With DD-r2SCAN, we obtain for the Mg–Sn complex (Mg_Hf–Sn_Hf) in monoclinic HfO2 [P21/c, #14] (in its lowest form at each charge) (remark: its two charges lie on unlike sites or axes; not checked against measurements) a (0/-2) CTL above the VBM of 1.80 eV, a ∂(ε(0/-2) − E_VBM)/∂P of 12 meV/GPa and a pressure coefficient of the energy separation from the (0/-2) level up to the CBM of -4 meV/GPa.
With rev-vdW-DF2, we obtain for the band of the antisymmetric N-H stretch of weakly hydrogen-bonded NH2 bonded to Hf (one mode per cell) at the reacting site before the step N-H* + N-Hf(NH2)3* → (N)2Hf(NH2)2* + NH3 (earlier: HfCl4 binds at N-H and loses Cl as HCl, then NH3 replaces the grafted group's Cl with NH2, releasing HCl (three times)) on AlN(10-10), with one NH2 on each top Al and one H on each top N (0.9 nm² cell) a harmonic frequency ω of 3436 1/cm.
Calculations on the band of the symmetric Rh-N stretch of N bonded to two C and two Rh (mixed with the motion of the slab's own bonds; one mode per cell) at the reacting site after the step SiMe3(NMe2) → SiMe3* + NMe2* on clean Rh(111) (1.0 nm² cell) with rev-vdW-DF2 (remark: such values missed their lab check in r2SCAN+rVV10; the product may have lower forms) yield a harmonic frequency ω of 305 1/cm.
Calculations on an ordered alloy with Hf substituting for 1 of 16 Mo atoms in Mo [Im-3m, #229] (neutral Mo15Hf cell of symmetry Pm-3m, in tension along [100], other stresses relaxed) with RPBE (remark: not checked against measurements; earlier instabilities weren't tested) yield a theoretical tensile strength, taken at the first true-stress peak of 25.2 GPa, an ε_eng at peak tensile stress of 12.5 % and a relative change in ideal tensile strength (ITS) compared with the undoped material of -7.9 %.
Calculations on interstitial Fe diffusion in AlCTi2 [P63/mmc, #194] with RPBE on r2SCAN geometries (remark: not checked against measurements) yield a migration energy in the (001) plane of 0.32 eV, an upper bound on the barrier to 3D long-range migration, Em of 4.59 eV and a solution energy at the highest saddle point, relative to bulk Fe of 1.58 eV.
Calculations on NO* on Ru(0001) bearing 1.9 pre-adsorbed 1,3-cyclohexadiene (chd) molecules per nm² (1.59 nm² cell, chd: 1,3-cyclohexadiene) with r2SCAN+rVV10//rev-vdW-DF2 (remark: the same calculation in rev-vdW-DF2 missed its lab check on clean surfaces; the clean surface's cell may differ in width) yield an adsorption energy difference from the bare surface (positive if weaker) of -0.20 eV.
With HSE06 on r2SCAN geometries, we obtain for an O atom (bonded to 1 In and 3 Zn; to 1 In and 2 Zn without the defect; 2.84 Å from the defect) at an O vacancy holding two H (charge 0; as two H on metals; the missing O was bonded to 2 In and 1 Zn; nearest metals Zn at 1.8 Å, In at 1.9 Å, In at 2.4 Å, In at 3.1 Å and Zn at 3.6 Å) in amorphous indium-zinc oxide (1:2 In:Zn) (remark: such values missed their lab check; a learned potential made the glass) a ¹⁷O NMR quadrupolar coupling parameter C_Q of 3.70 MHz.
With ωB97X-V, we obtain for the transition state for gas-phase ligand exchange between W(CH3)6 and AlH3 to give WH(CH3)5 and AlH2(CH3) (singlet path, step 1 of 2) a W-C bond length (bond that breaks during the reaction) of 2.18 Å, a W-C MBO (bond broken on reaction) of 0.96, an Al-H bond length (bond that breaks during the reaction) of 1.59 Å, an Al-H MBO (bond broken on reaction) of 0.86, a separation of the tungsten and hydrogen atoms between which the reaction forms a bond of 3.07 Å and a Mayer bond order of the new W–H bond made by the reaction of 0.12.
Calculations on a C atom (in C2H6NSi; bonded to 3 H and N) of the adsorbed product of the step O-SiH(NMe2)2* → O-SiH(NMeCH2)* + HNMe2 (earlier: SiH(NMe2)3 binds at O-H and loses NMe2 as HNMe2) on α-cristobalite SiO2(101) surface with 4.9 single silanol groups per nm² (coverage 0.61 per nm²) with PBEsol ΔSCF on r2SCAN+rVV10 geometries (remark: not checked against measurements; the product may have lower forms) yield a ΔEB(C 1s) relative to gas-phase 3DMAS (C bound to 3 H and N) of 0.24 eV.
With r2SCAN+rVV10//rev-vdW-DF2, we obtain for EtCp adsorbed on Ir(100) (remark: the same calculation in rev-vdW-DF2 missed its lab check) a ΔEf [CH4(g)/H2(g) reference] of 4.40 eV.
Calculations on interstitial Cl in Ni3Si [Pm-3m, #221] (most stable site, Cl taken from HCl with release of H2) with RPBE on rescaled r2SCAN geometries (remark: not checked against measurements; the small cell strains the interstitial, raising its energy) yield a dissolution energy neglecting zero-point vibrations of 7.06 eV and an energy of dissolution (r2SCAN ZPVE included) of 7.07 eV.
With LAK on r2SCAN geometries, we obtain for InP:Zr (F-43m, N_Zr = 6.1×10²⁰ cm⁻³, 3.12% of In sites) (periodic array of neutral dopants, at the undoped r2SCAN+rVV10 lattice, site symmetry -42m, no spin-orbit coupling) (remark: not checked against measurements; another form is close in energy, and other methods may prefer it) a total spin moment per impurity of 1 μ_B, a Zr local moment of 0.55 μ_B and a magnetic moment on the atoms neighboring Zr of -0.05 μ_B.